Simulation summary

HSE06 hybrid DFT gives Co$_{3}$CuAl$_{3}$ (R3m) (+3% uniaxial strain along [0001], other dimensions held) a D(E) averaged from about 0.2 eV below to about 0.2 eV above E$_{F}$ of 0.334 states/eV per atom, a spin polarization around the Fermi energy of -25.56 % and a maximum site-projected spin moment of 2.092 μB. HSE06 hybrid DFT gives Ta$_{2}$WMoN$_{4}$ (P3m1) a D(E) averaged from about 0.2 eV below to about 0.2 eV above E$_{F}$ of 0.244 states/eV per atom. DFT-LDA gives AuCuIn$_{2}$ (P3m1) a D(E) averaged from about 0.2 eV below to about 0.2 eV above E$_{F}$ of 0.401 states/eV per atom. BEEF-vdW gives TiTa$_{2}$Ge$_{6}$ (C222) (+0.8% uniaxial strain along [001]) a D(E) averaged from about 0.2 eV below to about 0.2 eV above E$_{F}$ of 0.302 states/eV per atom and a σ (uniaxial, tension positive) of 2.592 GPa. DFT-LDA gives Ca$_{2}$CoZnO$_{6}$ (C2/m) a D(E) averaged from about 0.2 eV below to about 0.2 eV above E$_{F}$ of 0.583 states/eV per atom, a spin polarization around the Fermi energy of -91.20 % and a maximum site-projected spin moment of 1.410 μB. HSE06 hybrid DFT predicts that Au$_{4}$Ni$_{2}$Li$_{3}$ (C2/m) has a D(E) averaged from about 0.2 eV below to about 0.2 eV above E$_{F}$ of 0.282 states/eV per atom. DFT-LDA gives TiTaNiCu$_{2}$ (P4/nmm) (-3.6% biaxial strain in the (110) plane) a D(E) averaged from about 0.2 eV below to about 0.2 eV above E$_{F}$ of 0.565 states/eV per atom. HSE06 hybrid DFT gives Au$_{3}$VTe$_{4}$ (P$\bar{4}$2m) a D(E) averaged from about 0.2 eV below to about 0.2 eV above E$_{F}$ of 0.071 states/eV per atom. r2SCAN meta-GGA predicts that Mn$_{6}$NiAs$_{2}$ (P$\bar{6}$2m) has a D(E) averaged from about 0.2 eV below to about 0.2 eV above E$_{F}$ of 0.756 states/eV per atom, a spin polarization around the Fermi energy of -48.01 % and a maximum site-projected spin moment of 3.503 μB. r2SCAN meta-GGA predicts that Cd2Hg3S2Te3 (Imm2) (at 1.5 GPa) has a D(E) averaged from about 0.2 eV below to about 0.2 eV above E$_{F}$ of 0.340 states/eV per atom. TM predicts that Ti$_{3}$WRu$_{3}$Co (P4mm) has a D(E) averaged from about 0.2 eV below to about 0.2 eV above E$_{F}$ of 0.441 states/eV per atom, a spin polarization around the Fermi energy of 4.23 % and a maximum site-projected spin moment of 1.500 μB. r2SCAN meta-GGA predicts that NbZr2SiC4 (P3m1) has a D(E) averaged from about 0.2 eV below to about 0.2 eV above E$_{F}$ of 0.376 states/eV per atom. HSE06 hybrid DFT gives AuCu$_{2}$GeTe$_{4}$ (I$\bar{4}$2m) (+3% biaxial strain in the (001) plane, other dimensions held) a D(E) averaged from about 0.2 eV below to about 0.2 eV above E$_{F}$ of 0.460 states/eV per atom. BEEF-vdW predicts that TiVSnS$_{6}$ (R3) has a D(E) averaged from about 0.2 eV below to about 0.2 eV above E$_{F}$ of 0.308 states/eV per atom. r2SCAN meta-GGA predicts that HfMoNb (I4mm) has a D(E) averaged from about 0.2 eV below to about 0.2 eV above E$_{F}$ of 1.255 states/eV per atom, a Fermi velocity averaged over the Fermi surface of 3.398 10⁵ m/s and a total energy with respect to the P4/nmm structure of -4.96 meV/atom. AM05 gives CrC (Fm-3m) a D(E) averaged from about 0.2 eV below to about 0.2 eV above E$_{F}$ of 1.067 states/eV per atom, a Fermi velocity averaged over the Fermi surface of 2.957 10⁵ m/s, a spin polarization around the Fermi energy of 32.41 % and a maximum site-projected spin moment of 0.558 μB.